DFT results

At the RPBE//rev-vdW-DF2 level, the reaction Ir(CH2CHCH2)(CO)3* + O* → Ir(CH2CHCH2)(CO)2* + CO2* on Ir(211) precovered with 7.7 O per nm² (lateral cell area: 1.82 nm²) (remark: an adsorbed state may be short-lived; it may split as it lands; the barrier may be too high, as the path starts above the reactants' lowest state; a lower path, on which other bonds change too, may exist) shows an activation barrier from the separately adsorbed reactants of 1.61 eV.